Calculations on Cs3 Cu2 I1 (P4/mmm) with DFT (r2SCAN) yield a c44 of 1.73 GPa, a polycrystalline Poisson's ratio ν (Hill average) of 0.291, an aggregate compressional wave velocity V_P of 1.948 km s⁻¹, a transverse elastic wave velocity in the polycrystal of 1.058 km s⁻¹ and a Debye temperature from elastic wave velocities of 99.85 K. With SevenNet-l3i5 (machine-learned potential), we obtain for bct Sn (I4/mmm) a c44 of 1.41 GPa, a polycrystalline Poisson's ratio ν (Hill average) of 0.469, an aggregate compressional wave velocity V_P of 2.637 km s⁻¹, a transverse elastic wave velocity in the polycrystal of 0.638 km s⁻¹ and a Debye temperature from elastic wave velocities of 71.34 K. When Sn (I41/amd) is measured, the longitudinal speed of sound is 3320 m/s, or 3.32 km/s (298 K, rolled) and the transverse speed of sound is 1670 m/s (298 K, rolled). When Sn (tetragonal, I41/amd) is measured, the Poisson's ratio is 0.33 (298 K). When Sn (white) is measured, the Debye temperature is 200 K (low temperature limit).